Q: What does DFT-PBEsol give for S on Ru's site in RuAl in Pm-3m (remark: not checked against measurements)?
A: The formation energy relative to that of S's most stable site (extreme Ru-rich limit, where a native defect costs no energy) is 2.53 eV, the formation energy relative to that of S's most stable site (extreme Al-rich limit, where a native defect costs no energy) is 0.26 eV and the formation energy relative to that of S's most stable site (chemical potentials midway between their two extremes) is 1.39 eV.

Q: What does DFT-r2SCAN give for interstitial sulfur (S_i) in Mo in Im-3m (remark: not checked against measurements; may not be converged with the cell's size)?
A: The formation energy relative to that of S's most stable site is 2.46 eV.

Task: estimate the DFT-r2SCAN result for substitutional sulfur (SAg) in Ag in Fm-3m (remark: not checked against measurements).
Answer: formation energy relative to that of S's most stable site 0.00 eV

Task: estimate the RPBE result for interstitial S in Ru in P63/mmc (remark: not checked against measurements).
Answer: formation energy relative to that of S's most stable site 1.80 eV

Task: estimate the DFT-r2SCAN result for interstitial S in Al3Sc in Pm-3m (remark: not checked against measurements; a host atom left its site as it relaxed; may not be converged with the cell's size).
Answer: formation energy relative to that of S's most stable site (extreme Al-rich limit, where a native defect costs no energy) 1.73 eV, formation energy relative to that of S's most stable site (extreme Sc-rich limit, where a native defect costs no energy) 2.12 eV and formation energy relative to that of S's most stable site (chemical potentials midway between their two extremes) 1.69 eV

Q: What does DFT-PBEsol give for S on W's site in W in Im-3m (remark: not checked against measurements)?
A: The formation energy relative to that of S's most stable site is 0.00 eV.

Q: What does RPBE give for S on Al's site in NiAl in Pm-3m (remark: not checked against measurements)?
A: The formation energy relative to that of S's most stable site (extreme Ni-rich limit, where a native defect costs no energy) is 0.00 eV, the formation energy relative to that of S's most stable site (extreme Al-rich limit, where a native defect costs no energy) is 0.92 eV and the formation energy relative to that of S's most stable site (chemical potentials midway between their two extremes) is 0.01 eV.

Task: estimate the DFT-PBEsol result for off-center S on the Ti site in Si2 Ti1 in Fddd (axes labelled so that c > b > a) (remark: not checked against measurements).
Answer: formation energy relative to that of S's most stable site (extreme Ti-rich limit, where a native defect costs no energy) 5.65 eV, formation energy relative to that of S's most stable site (extreme Si-rich limit, where a native defect costs no energy) 0.36 eV and formation energy relative to that of S's most stable site (chemical potentials midway between their two extremes) 3.00 eV